DFT results

r²SCAN run on BeZn3S4 (R3m) finished: frequency of the lowest Γ-point optical mode (negative values denote imaginary frequencies) = 60.87 1/cm, mean electronic dielectric constant ε∞ = 5.298, orientationally averaged refractive index in the long-wavelength limit = 2.302, birefringence (ne − no) = 0.016
r2SCAN+rVV10 run on Cd3Sb2S4Te2 (R-3m), on the lattice of Ca3Sb2S4Te2 finished: frequency of the lowest Γ-point optical mode (negative values denote imaginary frequencies) = 20.01 1/cm